Calculated properties

At the PBEsol+SOC level, a (100) slab of tetragonal CoPtCu [I4mm] (4.0 Å film) shows a WF of 4.87 eV. At the optB88-vdW level, the (110) surface of YScIrZn [F-43m] (4.7 Å film) shows a WF of 2.50 eV. At the r2SCAN+SOC level, a (11-20) slab of hexagonal MgYbGa4 [P-6m2] (10.9 Å film) shows a WF of 4.11 eV. According to HSE06, the (101) surface of TiV5Mn4 [P4/mmm] (11.2 Å film) has a WF of 3.93 eV. At the PBEsol level, a (001)-oriented slab of RaCrS2 (about 9 Å thick (on the ordered crystal's own axes), with Se for the outermost S) shows a WF of 3.39 eV. At the r2SCAN level, a (100) slab of C54 RuAl2 (5.9 Å film) shows a WF of 4.46 eV. According to SOGGA, the (110) surface of Nb4Mo3Cr [P4/mmm] (11.2 Å film) has a WF of 4.52 eV. At the HISS level, a (110) slab of tetragonal WPd5Cu4 [P4/mmm] (7.9 Å film) shows a WF of 4.80 eV. At the rVV10 level, a sheet of Hf3S2SeTe3 [P31m] (3 layers) (remark: doubtful) shows a WF of 4.79 eV. At the PBEsol level, the (100) surface of TaRh2Zn [I4/mmm] (10.2 Å film) shows a WF of 4.73 eV. According to HSE06, a (110) slab of tetragonal NiAu3 [P4/mmm] (4.1 Å film) (remark: doubtful) has a WF of 5.15 eV. According to WC, a (101) slab of tetragonal CrIr [P4/mmm] (10.7 Å film) (remark: doubtful) has a WF of 5.22 eV. According to r2SCAN, a (110) slab of cubic TiNbMnRu [F-43m] (8.6 Å film) (remark: doubtful: a missing or small moment may come from starting with too little spin, or none) has a WF of 4.54 eV. According to r2SCAN, the (110) surface of HfAu2Zn [Fm-3m] (9.2 Å film) has a WF of 4.57 eV. According to HSEsol, a (10-10)-oriented slab of CdO (about 13 Å thick, with Te for the outermost O) (remark: doubtful: this k-mesh is coarse for a metal) has a WF of 4.23 eV. According to r2SCAN, a (100) slab of tetragonal TiPd3 [I4/mmm] (7.7 Å film) has a WF of 4.45 eV. At the WC level, the (10-10) surface of SrPt2Ge [P63/mmc] (11.3 Å film) shows a WF of 3.43 eV. According to HSE06, a (100) slab of monoclinic WTaAs3 [C2/m] (11.0 Å film) has a WF of 4.94 eV. According to r2SCAN, a (100) slab of tetragonal Nb2Pd [I4/mcm] (6.3 Å film) has a WF of 3.99 eV. At the HSE06 level, a (110) slab of tetragonal Ag5Ga4 [I4/mmm] (14.0 Å film) (remark: doubtful: the cells may differ in a second way, such as a distortion that only some of them made, so their differences needn't come from the stated change) shows a WF of 4.32 eV. At the r2SCAN level, a (11-20) slab of rhombohedral Co3Pd2Ni3 [R3m] (3.8 Å film) shows a WF of 4.47 eV. According to PBEsol, a (10-10) slab of hexagonal TiNbGe [P-62m] (11.9 Å film) has a WF of 4.22 eV. According to PBEsol, the (110) surface of Y2ZrAs3 [I4/mmm] (8.4 Å film) has a WF of 3.63 eV. According to HSE12s, a (110) slab of tetragonal LaCoPdSb2 [P4/nmm] (4.5 Å film) has a WF of 4.00 eV.